{"formula": "orthorhombic Ti₂Al₂CN", "sg": "Imm2", "xc": "MACE-MPA-0 (machine-learned potential)", "mean atomic volume [Å³ per atom]": 12}